Relaxed structures from a DFT study of Mg on Si's site at the Si core of the Frank partial of vacancy type in SiC (P63mc)

They can include metastable forms and reference structures, such as a clean host or a free molecule. Learned potentials proposed many of the starting structures, and made any amorphous part.

The defect in the perfect supercell (C384MgSi383, charge -2), relaxed in r2SCAN:
768
Lattice="15.992 -20.1532 0 15.992 20.1532 0 0 0 12.3107" pbc="T T T"
Si 17.766 -17.633 0.004
C 17.77 -15.73 -0.001
C 10.661 -13.227 0
C 15.992 -13.223 0
C 21.324 -13.223 -0.001
Si 14.215 -12.596 0
Si 19.546 -12.596 0
C 8.885 -10.703 0
C 14.215 -10.699 0
C 19.546 -10.699 0
Si 10.661 -10.078 0
Si 15.992 -10.078 0
Si 21.323 -10.078 0
C 10.663 -8.189 0
C 15.992 -8.188 0
C 21.323 -8.188 0
Si 7.107 -7.558 0
Si 12.438 -7.558 0
Si 17.769 -7.558 0
Si 23.101 -7.558 0
C 12.441 -5.663 0
C 17.769 -5.663 0
C 23.098 -5.664 0.001
Si 5.334 -5.037 0.004
Si 10.663 -5.04 0
Si 15.993 -5.04 0
Si 21.324 -5.04 0.001
Si 26.658 -5.038 0
C 10.668 -3.151 0
C 15.993 -3.151 0
C 21.32 -3.151 0.001
C 26.647 -3.151 0
Si 3.567 -2.536 0.022
Si 8.887 -2.522 -0.001
Si 14.216 -2.52 0
Si 19.546 -2.52 0
Si 24.878 -2.521 0.001
C 3.558 -0.625 0.003
C 8.888 -0.625 0
C 14.216 -0.626 0
C 19.545 -0.625 0
C 24.874 -0.625 0
Si 0.012 0.013 0.02
Si 5.322 -0.006 0.002
Si 10.66 -0.003 0
Si 15.992 -0.002 0
Si 21.323 -0.002 0
Si 26.658 -0.005 0.001
C 5.335 1.89 0
C 10.663 1.887 0
C 15.993 1.886 0
C 21.322 1.887 0
C 26.653 1.888 0
Si 7.106 2.516 0
Si 12.438 2.518 0
Si 17.769 2.518 0
Si 23.102 2.517 0
Si 28.436 2.514 0.001
C 7.11 4.414 0
C 12.439 4.412 0
C 17.769 4.412 0
C 23.099 4.412 0
C 28.43 4.415 0
Si 5.332 5.039 0
Si 10.661 5.036 0
Si 15.992 5.037 0
Si 21.324 5.037 0
Si 26.656 5.035 0
C 10.662 6.924 0.001
C 15.992 6.923 0
C 21.323 6.924 0
Si 8.884 7.556 0
Si 14.216 7.558 0
Si 19.546 7.558 0
Si 24.877 7.556 0
C 14.215 9.448 0
C 19.547 9.449 0
C 8.884 9.451 0
Si 10.662 10.076 0
Si 15.993 10.081 0.001
C 10.66 11.962 0
C 15.991 11.96 -0.001
Si 12.442 12.598 0
Si 17.768 12.609 0.002
C 12.436 14.488 -0.001
C 17.768 14.491 0.002
Si 15.109 -17.633 1.539
C 15.102 -15.73 1.539
Si 13.328 -15.117 1.539
Si 18.659 -15.117 1.539
C 13.326 -13.224 1.539
C 18.659 -13.223 1.539
Si 11.55 -12.596 1.539
Si 16.881 -12.596 1.539
C 11.55 -10.701 1.539
C 16.881 -10.699 1.539
C 22.211 -10.7 1.539
Si 7.995 -10.078 1.539
Si 13.326 -10.078 1.539
Si 18.658 -10.078 1.539
C 7.998 -8.192 1.539
C 13.328 -8.188 1.539
C 18.657 -8.188 1.539
C 23.988 -8.189 1.539
Si 9.772 -7.558 1.539
Si 15.104 -7.558 1.539
Si 20.435 -7.558 1.539
Si 25.767 -7.557 1.539
C 9.779 -5.665 1.539
C 15.105 -5.663 1.539
C 20.433 -5.663 1.539
C 25.763 -5.664 1.539
Si 7.997 -5.04 1.539
Si 13.328 -5.04 1.539
Si 18.658 -5.04 1.539
Si 23.991 -5.039 1.539
C 2.848 -3.21 1.539
C 8.008 -3.152 1.539
C 13.33 -3.151 1.539
C 18.657 -3.151 1.539
C 23.984 -3.151 1.539
C 29.316 -3.15 1.539
Si 6.221 -2.526 1.539
Si 11.551 -2.521 1.539
Si 16.881 -2.52 1.539
Si 22.212 -2.52 1.539
Si 27.553 -2.523 1.539
C 6.223 -0.626 1.539
C 11.552 -0.626 1.539
C 16.881 -0.626 1.539
C 22.209 -0.625 1.539
C 27.54 -0.625 1.539
C 0.889 -0.432 1.539
Si 2.643 0.013 1.539
Si 7.992 -0.004 1.539
Si 13.326 -0.002 1.539
Si 18.658 -0.002 1.539
Si 23.99 -0.003 1.539
Si 29.331 -0.014 1.539
C 2.688 1.92 1.539
C 7.999 1.887 1.539
C 13.328 1.886 1.539
C 18.657 1.886 1.539
C 23.988 1.887 1.539
C 29.319 1.887 1.539
Si 4.446 2.529 1.539
Si 9.771 2.517 1.539
Si 15.104 2.518 1.539
Si 20.435 2.518 1.539
Si 25.769 2.516 1.539
C 4.451 4.426 1.539
C 9.774 4.412 1.539
C 15.104 4.412 1.539
C 20.434 4.412 1.539
C 25.765 4.413 1.539
Si 7.996 5.036 1.539
Si 13.327 5.037 1.539
Si 18.658 5.037 1.539
Si 23.99 5.036 1.539
C 7.997 6.926 1.539
C 13.327 6.923 1.539
C 18.658 6.923 1.539
C 23.988 6.924 1.539
Si 6.219 7.557 1.539
Si 11.55 7.557 1.539
Si 16.881 7.559 1.539
Si 22.212 7.557 1.539
C 11.55 9.45 1.539
C 16.881 9.448 1.539
C 22.212 9.448 1.539
Si 7.997 10.076 1.539
Si 13.329 10.079 1.539
Si 18.657 10.081 1.539
C 13.326 11.961 1.539
C 18.66 11.961 1.539
Si 15.106 12.608 1.539
Si 20.442 12.59 1.539
C 15.103 14.489 1.539
C 20.458 14.46 1.539
Si 13.337 15.122 1.539
Si 18.679 15.136 1.539
Mg 16.883 17.64 1.539
C 15.981 -18.233 3.096
Si 17.766 -17.633 3.074
C 17.77 -15.73 3.079
Si 15.991 -15.116 3.079
C 10.661 -13.227 3.078
C 15.992 -13.223 3.078
C 21.324 -13.223 3.079
Si 14.215 -12.596 3.078
Si 19.546 -12.596 3.078
C 8.885 -10.703 3.078
C 14.215 -10.699 3.078
C 19.546 -10.699 3.078
Si 10.661 -10.078 3.078
Si 15.992 -10.078 3.078
Si 21.323 -10.078 3.078
C 10.663 -8.189 3.078
C 15.992 -8.188 3.078
C 21.323 -8.188 3.078
Si 7.107 -7.558 3.079
Si 12.438 -7.558 3.078
Si 17.769 -7.558 3.078
Si 23.101 -7.558 3.078
C 7.117 -5.667 3.08
C 12.441 -5.663 3.078
C 17.769 -5.663 3.078
C 23.098 -5.663 3.078
Si 5.334 -5.037 3.074
Si 10.663 -5.04 3.078
Si 15.993 -5.04 3.078
Si 21.324 -5.04 3.078
Si 26.658 -5.038 3.078
C 5.368 -3.151 3.097
C 10.668 -3.151 3.079
C 15.993 -3.151 3.078
C 21.32 -3.151 3.078
C 26.647 -3.15 3.078
Si 3.567 -2.536 3.056
Si 8.887 -2.522 3.079
Si 14.216 -2.52 3.078
Si 19.546 -2.52 3.078
Si 24.878 -2.521 3.077
C 3.558 -0.625 3.075
C 8.888 -0.625 3.078
C 14.216 -0.626 3.078
C 19.545 -0.625 3.078
C 24.874 -0.625 3.078
C 30.207 -0.625 3.081
Si 0.012 0.013 3.058
Si 5.322 -0.006 3.076
Si 10.66 -0.003 3.078
Si 15.992 -0.002 3.078
Si 21.323 -0.002 3.078
Si 26.658 -0.005 3.077
C 5.336 1.89 3.078
C 10.663 1.887 3.078
C 15.993 1.886 3.078
C 21.322 1.887 3.078
C 26.653 1.888 3.078
Si 7.106 2.516 3.078
Si 12.438 2.518 3.078
Si 17.769 2.518 3.078
Si 23.102 2.517 3.078
Si 28.436 2.514 3.077
C 7.11 4.414 3.078
C 12.439 4.412 3.078
C 17.769 4.412 3.078
C 23.099 4.412 3.078
C 28.43 4.415 3.078
Si 5.332 5.039 3.078
Si 10.661 5.036 3.078
Si 15.992 5.037 3.078
Si 21.324 5.037 3.078
Si 26.656 5.035 3.078
C 10.662 6.924 3.078
C 15.992 6.923 3.078
C 21.323 6.924 3.078
Si 8.884 7.556 3.078
Si 14.216 7.558 3.078
Si 19.546 7.558 3.078
Si 24.877 7.556 3.078
C 14.215 9.448 3.078
C 19.547 9.449 3.078
C 8.884 9.451 3.078
Si 10.662 10.076 3.078
Si 15.993 10.081 3.077
Si 21.323 10.075 3.08
C 10.66 11.962 3.078
C 15.991 11.96 3.079
C 21.327 11.955 3.081
Si 12.442 12.598 3.078
Si 17.768 12.609 3.076
C 12.436 14.488 3.079
C 17.768 14.491 3.076
Si 15.98 15.136 3.095
Si 14.228 17.617 3.098
C 15.901 16.943 3.227
Si 15.102 -17.625 4.62
C 15.099 -15.726 4.623
Si 13.326 -15.114 4.618
Si 18.656 -15.117 4.616
C 13.325 -13.223 4.617
C 18.658 -13.224 4.617
Si 11.55 -12.596 4.617
Si 16.881 -12.596 4.617
C 11.55 -10.7 4.617
C 16.881 -10.699 4.617
C 22.211 -10.7 4.617
Si 7.996 -10.078 4.617
Si 13.327 -10.078 4.617
Si 18.658 -10.078 4.617
C 7.999 -8.191 4.618
C 13.328 -8.188 4.617
C 18.657 -8.188 4.617
C 23.987 -8.19 4.617
Si 9.773 -7.558 4.617
Si 15.104 -7.558 4.617
Si 20.435 -7.558 4.617
Si 25.767 -7.557 4.616
C 9.778 -5.664 4.618
C 15.105 -5.663 4.617
C 20.433 -5.663 4.616
C 25.761 -5.664 4.616
Si 7.998 -5.038 4.617
Si 13.328 -5.04 4.617
Si 18.658 -5.04 4.616
Si 23.989 -5.039 4.616
C 8.013 -3.151 4.624
C 13.33 -3.151 4.617
C 18.657 -3.151 4.616
C 23.983 -3.151 4.616
C 29.283 -3.151 4.633
C 2.666 -3.149 4.614
Si 6.231 -2.522 4.621
Si 11.552 -2.521 4.617
Si 16.881 -2.52 4.616
Si 22.211 -2.52 4.616
Si 27.533 -2.523 4.624
C 0.885 -0.624 4.615
C 6.225 -0.624 4.618
C 11.552 -0.625 4.617
C 16.881 -0.626 4.617
C 22.209 -0.625 4.617
C 27.537 -0.624 4.619
Si 2.659 -0.015 4.607
Si 7.994 -0.003 4.617
Si 13.326 -0.002 4.617
Si 18.658 -0.002 4.617
Si 23.989 -0.003 4.616
Si 29.326 -0.007 4.611
C 2.665 1.888 4.615
C 7.999 1.888 4.617
C 13.328 1.886 4.617
C 18.657 1.886 4.617
C 23.987 1.887 4.617
C 29.316 1.891 4.62
Si 4.438 2.514 4.614
Si 9.772 2.517 4.617
Si 15.104 2.518 4.617
Si 20.435 2.518 4.617
Si 25.768 2.516 4.616
C 4.443 4.415 4.616
C 9.774 4.413 4.617
C 15.104 4.411 4.617
C 20.434 4.412 4.617
C 25.764 4.413 4.617
Si 7.996 5.035 4.617
Si 13.327 5.037 4.617
Si 18.658 5.037 4.617
Si 23.99 5.036 4.617
C 7.997 6.926 4.617
C 13.327 6.923 4.617
C 18.658 6.923 4.617
C 23.988 6.924 4.617
Si 6.219 7.557 4.617
Si 11.549 7.556 4.617
Si 16.881 7.558 4.616
Si 22.212 7.556 4.617
C 11.548 9.447 4.617
C 16.881 9.448 4.616
C 22.213 9.448 4.618
Si 7.997 10.076 4.617
Si 13.326 10.074 4.617
Si 18.657 10.08 4.616
C 13.321 11.954 4.617
C 18.658 11.962 4.616
Si 15.101 12.59 4.623
Si 20.433 12.599 4.615
C 15.091 14.459 4.632
C 20.437 14.489 4.616
Si 13.328 15.116 4.621
Si 18.651 15.123 4.608
Si 16.853 17.617 4.611
Si 3.547 -2.523 6.147
Si 0.004 -0.007 6.148
C 15.989 -18.262 6.157
Si 17.767 -17.64 6.153
C 17.768 -15.738 6.155
Si 15.991 -15.115 6.157
C 10.661 -13.227 6.156
C 15.993 -13.222 6.157
C 21.323 -13.227 6.156
Si 14.216 -12.596 6.156
Si 19.546 -12.597 6.156
C 8.885 -10.702 6.156
C 14.216 -10.7 6.156
C 19.546 -10.7 6.156
Si 10.661 -10.078 6.156
Si 15.993 -10.078 6.155
Si 21.323 -10.078 6.156
C 10.663 -8.189 6.156
C 15.993 -8.188 6.155
C 21.322 -8.189 6.155
Si 7.106 -7.556 6.155
Si 12.438 -7.558 6.156
Si 17.769 -7.558 6.155
Si 23.1 -7.558 6.155
C 7.11 -5.663 6.156
C 12.442 -5.663 6.156
C 17.77 -5.663 6.155
C 23.096 -5.664 6.155
Si 5.327 -5.036 6.153
Si 10.663 -5.039 6.156
Si 15.993 -5.04 6.155
Si 21.323 -5.039 6.155
Si 26.652 -5.039 6.157
C 10.67 -3.151 6.158
C 15.994 -3.151 6.155
C 21.319 -3.151 6.155
C 26.635 -3.151 6.161
C 5.336 -3.15 6.157
Si 8.89 -2.52 6.158
Si 14.217 -2.52 6.155
Si 19.545 -2.52 6.155
Si 24.871 -2.521 6.158
C 3.555 -0.625 6.155
C 8.889 -0.625 6.156
C 14.217 -0.625 6.155
C 19.544 -0.625 6.155
C 24.872 -0.625 6.156
C 30.205 -0.626 6.156
Si 5.327 -0.005 6.154
Si 10.661 -0.002 6.156
Si 15.992 -0.002 6.155
Si 21.323 -0.002 6.155
Si 26.655 -0.004 6.155
C 5.331 1.888 6.155
C 10.664 1.887 6.156
C 15.993 1.886 6.155
C 21.322 1.887 6.155
C 26.651 1.888 6.156
Si 7.105 2.516 6.155
Si 12.438 2.518 6.156
Si 17.77 2.518 6.155
Si 23.101 2.517 6.155
Si 28.432 2.516 6.155
C 7.108 4.413 6.155
C 12.439 4.412 6.156
C 17.77 4.411 6.155
C 23.099 4.412 6.155
C 28.428 4.415 6.156
Si 5.329 5.034 6.155
Si 10.661 5.036 6.156
Si 15.993 5.037 6.155
Si 21.323 5.037 6.156
Si 26.654 5.036 6.156
C 10.662 6.923 6.156
C 15.992 6.922 6.155
C 21.323 6.924 6.156
Si 8.885 7.556 6.156
Si 14.216 7.556 6.156
Si 19.546 7.558 6.155
Si 24.877 7.557 6.156
C 14.215 9.447 6.156
C 19.547 9.45 6.155
C 8.884 9.45 6.156
Si 10.662 10.075 6.155
Si 15.994 10.074 6.157
Si 21.322 10.078 6.155
C 10.659 11.961 6.156
C 15.993 11.953 6.159
C 21.324 11.963 6.156
Si 12.438 12.595 6.156
Si 17.768 12.6 6.154
C 12.429 14.485 6.158
C 17.767 14.489 6.155
Si 15.985 15.117 6.154
C 15.992 17.003 6.179
Si 14.214 17.626 6.155
Si 15.106 -17.638 7.694
C 15.102 -15.737 7.694
Si 13.327 -15.118 7.694
Si 18.655 -15.119 7.694
C 13.327 -13.226 7.694
C 18.658 -13.226 7.694
Si 11.55 -12.597 7.694
Si 16.882 -12.595 7.694
C 11.551 -10.701 7.694
C 16.882 -10.698 7.694
C 22.211 -10.702 7.694
Si 7.995 -10.077 7.694
Si 13.327 -10.078 7.694
Si 18.658 -10.077 7.694
C 7.997 -8.19 7.694
C 13.328 -8.188 7.694
C 18.657 -8.188 7.694
C 23.986 -8.19 7.694
Si 9.772 -7.557 7.694
Si 15.104 -7.558 7.694
Si 20.435 -7.558 7.694
Si 25.765 -7.558 7.694
C 9.776 -5.663 7.694
C 15.106 -5.663 7.694
C 20.433 -5.663 7.694
C 25.757 -5.666 7.694
Si 7.995 -5.038 7.694
Si 13.329 -5.04 7.694
Si 18.658 -5.039 7.694
Si 23.986 -5.04 7.694
C 8.002 -3.15 7.694
C 13.332 -3.151 7.694
C 18.657 -3.151 7.694
C 23.976 -3.151 7.694
C 29.309 -3.154 7.694
C 2.668 -3.149 7.694
Si 6.216 -2.521 7.694
Si 11.555 -2.52 7.694
Si 16.881 -2.52 7.694
Si 22.207 -2.52 7.694
Si 27.538 -2.523 7.694
C 0.888 -0.623 7.694
C 6.222 -0.624 7.694
C 11.554 -0.625 7.694
C 16.881 -0.626 7.694
C 22.208 -0.625 7.694
C 27.539 -0.626 7.694
Si 2.663 -0.007 7.694
Si 7.994 -0.004 7.694
Si 13.327 -0.002 7.694
Si 18.658 -0.002 7.694
Si 23.988 -0.002 7.694
Si 29.323 -0.007 7.694
C 2.665 1.888 7.694
C 7.997 1.887 7.694
C 13.329 1.887 7.694
C 18.657 1.886 7.694
C 23.986 1.888 7.694
C 29.317 1.888 7.694
Si 4.439 2.514 7.694
Si 9.771 2.517 7.694
Si 15.104 2.518 7.694
Si 20.435 2.518 7.694
Si 25.766 2.517 7.694
C 4.442 4.414 7.694
C 9.774 4.412 7.694
C 15.104 4.411 7.694
C 20.434 4.411 7.694
C 25.763 4.414 7.694
Si 7.995 5.035 7.694
Si 13.327 5.036 7.694
Si 18.658 5.037 7.694
Si 23.988 5.036 7.694
C 7.996 6.925 7.694
C 13.327 6.923 7.694
C 18.658 6.923 7.694
C 23.988 6.925 7.694
Si 6.219 7.556 7.694
Si 11.55 7.556 7.694
Si 16.881 7.556 7.694
Si 22.211 7.557 7.694
C 11.549 9.449 7.694
C 16.883 9.444 7.694
C 22.212 9.45 7.694
Si 7.996 10.075 7.694
Si 13.328 10.075 7.694
Si 18.657 10.078 7.694
C 13.325 11.959 7.694
C 18.658 11.962 7.694
Si 15.105 12.595 7.694
Si 20.433 12.599 7.694
C 15.099 14.483 7.694
C 20.435 14.49 7.694
Si 13.325 15.112 7.694
Si 18.651 15.118 7.694
Si 16.874 17.629 7.694
C 15.989 -18.262 9.232
Si 17.767 -17.64 9.236
C 17.768 -15.738 9.233
Si 15.991 -15.115 9.232
C 10.661 -13.227 9.233
C 15.993 -13.222 9.232
C 21.323 -13.227 9.233
Si 14.216 -12.596 9.233
Si 19.546 -12.597 9.233
C 8.885 -10.702 9.233
C 14.216 -10.7 9.233
C 19.546 -10.7 9.233
Si 10.661 -10.078 9.233
Si 15.993 -10.078 9.233
Si 21.323 -10.078 9.233
C 10.663 -8.189 9.233
C 15.993 -8.188 9.233
C 21.322 -8.189 9.233
Si 7.106 -7.556 9.233
Si 12.438 -7.558 9.233
Si 17.769 -7.558 9.233
Si 23.1 -7.558 9.233
C 7.11 -5.663 9.233
C 12.442 -5.663 9.233
C 17.77 -5.663 9.233
C 23.096 -5.664 9.234
Si 5.327 -5.036 9.236
Si 10.663 -5.039 9.232
Si 15.993 -5.04 9.233
Si 21.323 -5.039 9.234
Si 26.652 -5.039 9.232
C 10.67 -3.151 9.231
C 15.994 -3.151 9.233
C 21.319 -3.151 9.234
C 26.635 -3.152 9.228
C 5.336 -3.15 9.232
Si 3.547 -2.523 9.241
Si 8.89 -2.52 9.231
Si 14.217 -2.52 9.233
Si 19.545 -2.52 9.234
Si 24.871 -2.521 9.231
C 3.555 -0.625 9.233
C 8.889 -0.625 9.232
C 14.217 -0.625 9.233
C 19.544 -0.625 9.233
C 24.872 -0.625 9.232
C 30.205 -0.626 9.232
Si 0.004 -0.007 9.24
Si 5.327 -0.005 9.235
Si 10.661 -0.002 9.233
Si 15.992 -0.002 9.233
Si 21.323 -0.002 9.233
Si 26.655 -0.004 9.233
C 5.331 1.888 9.233
C 10.664 1.887 9.233
C 15.993 1.886 9.233
C 21.322 1.887 9.233
C 26.651 1.888 9.232
Si 7.105 2.516 9.234
Si 12.438 2.518 9.233
Si 17.77 2.518 9.233
Si 23.101 2.517 9.233
Si 28.432 2.516 9.233
C 7.108 4.413 9.233
C 12.439 4.412 9.233
C 17.77 4.411 9.233
C 23.099 4.412 9.233
C 28.428 4.415 9.232
Si 5.329 5.034 9.234
Si 10.661 5.036 9.233
Si 15.993 5.037 9.233
Si 21.323 5.037 9.233
Si 26.654 5.036 9.233
C 10.662 6.923 9.233
C 15.992 6.922 9.233
C 21.323 6.924 9.233
Si 8.885 7.556 9.233
Si 14.216 7.556 9.233
Si 19.546 7.558 9.233
Si 24.877 7.557 9.233
C 14.215 9.447 9.233
C 19.547 9.45 9.233
C 8.884 9.45 9.233
Si 10.662 10.075 9.233
Si 15.994 10.074 9.232
Si 21.322 10.078 9.233
C 10.659 11.961 9.233
C 15.993 11.953 9.23
C 21.324 11.963 9.233
Si 12.438 12.595 9.233
Si 17.768 12.6 9.235
C 12.429 14.485 9.231
C 17.767 14.489 9.234
Si 15.985 15.117 9.234
C 15.992 17.003 9.21
Si 14.214 17.626 9.234
Si 15.102 -17.625 10.768
C 15.099 -15.726 10.766
Si 13.326 -15.114 10.771
Si 18.656 -15.117 10.773
C 13.325 -13.223 10.772
C 18.658 -13.224 10.771
Si 11.55 -12.596 10.772
Si 16.881 -12.596 10.772
C 11.55 -10.7 10.772
C 16.881 -10.699 10.772
C 22.211 -10.7 10.771
Si 7.996 -10.078 10.771
Si 13.327 -10.078 10.772
Si 18.658 -10.078 10.772
C 7.999 -8.191 10.771
C 13.328 -8.188 10.772
C 18.657 -8.188 10.772
C 23.987 -8.19 10.772
Si 9.773 -7.558 10.771
Si 15.104 -7.558 10.772
Si 20.435 -7.558 10.772
Si 25.767 -7.557 10.772
C 9.778 -5.664 10.771
C 15.105 -5.663 10.772
C 20.433 -5.663 10.772
C 25.762 -5.664 10.772
Si 7.998 -5.038 10.771
Si 13.328 -5.04 10.772
Si 18.658 -5.04 10.772
Si 23.989 -5.039 10.772
C 8.013 -3.151 10.765
C 13.33 -3.151 10.772
C 18.657 -3.151 10.773
C 23.983 -3.151 10.772
C 29.283 -3.151 10.756
C 2.666 -3.149 10.775
Si 6.231 -2.522 10.768
Si 11.552 -2.521 10.771
Si 16.881 -2.52 10.772
Si 22.211 -2.52 10.773
Si 27.533 -2.523 10.764
C 0.885 -0.625 10.773
C 6.224 -0.624 10.771
C 11.552 -0.625 10.772
C 16.881 -0.626 10.772
C 22.209 -0.625 10.772
C 27.537 -0.624 10.77
Si 2.659 -0.015 10.781
Si 7.994 -0.003 10.772
Si 13.326 -0.002 10.772
Si 18.658 -0.002 10.772
Si 23.989 -0.003 10.772
Si 29.326 -0.007 10.777
C 2.665 1.888 10.773
C 7.999 1.888 10.771
C 13.328 1.886 10.772
C 18.657 1.886 10.772
C 23.987 1.887 10.772
C 29.316 1.89 10.769
Si 4.438 2.514 10.775
Si 9.772 2.517 10.772
Si 15.104 2.518 10.772
Si 20.435 2.518 10.772
Si 25.768 2.516 10.773
C 4.443 4.415 10.773
C 9.774 4.413 10.772
C 15.104 4.411 10.772
C 20.434 4.412 10.772
C 25.764 4.413 10.772
Si 7.996 5.036 10.772
Si 13.327 5.037 10.772
Si 18.658 5.037 10.772
Si 23.99 5.036 10.772
C 7.997 6.926 10.772
C 13.327 6.923 10.772
C 18.658 6.923 10.772
C 23.988 6.924 10.772
Si 6.219 7.557 10.771
Si 11.549 7.556 10.772
Si 16.881 7.558 10.773
Si 22.212 7.556 10.771
C 11.548 9.447 10.772
C 16.881 9.448 10.772
C 22.213 9.448 10.771
Si 7.997 10.076 10.772
Si 13.326 10.074 10.772
Si 18.657 10.08 10.773
C 13.321 11.954 10.771
C 18.658 11.962 10.773
Si 15.101 12.59 10.766
Si 20.432 12.599 10.774
C 15.091 14.459 10.757
C 20.437 14.489 10.773
Si 13.328 15.116 10.768
Si 18.651 15.123 10.78
Si 16.853 17.617 10.778
C 15.901 16.943 12.162
C 15.981 -18.233 12.293
Si 15.991 -15.116 12.309
C 7.117 -5.667 12.309
C 5.368 -3.151 12.292
C 30.207 -0.625 12.308
Si 21.323 10.075 12.309
C 21.327 11.955 12.307
Si 15.98 15.136 12.293
Si 14.228 17.617 12.29
